{"compound": "PdIn2GeTe5", "space_group": "P3m1", "method": "r²SCAN+rVV10", "average volume per atom [Å³/atom]": 30}
{"compound": "monoclinic Si3PCl", "space_group": "C2/m, no. 12", "method": "r²SCAN+rVV10", "average volume per atom [Å³/atom]": 22}
{"compound": "rhombohedral In3P2", "space_group": "R-3m, no. 166", "method": "r²SCAN+rVV10", "average volume per atom [Å³/atom]": 22}
{"compound": "V4SiC3", "space_group": "P63/mmc", "method": "DFT (r2SCAN)", "average volume per atom [Å³/atom]": 10}
{"compound": "Au6AlSi", "space_group": "Pmc21", "method": "DFT (r2SCAN)", "average volume per atom [Å³/atom]": 18}
{"compound": "monoclinic ZrTiGe2N5", "space_group": "P21/m, no. 11", "method": "DFT (r2SCAN)", "average volume per atom [Å³/atom]": 12}
{"compound": "monoclinic MoOBr2", "space_group": "C2/m, no. 12", "method": "r²SCAN+U+rVV10", "average volume per atom [Å³/atom]": 23}
{"compound": "monoclinic InW2N5", "space_group": "P2/m, no. 10", "method": "DFT (r2SCAN)", "average volume per atom [Å³/atom]": 16}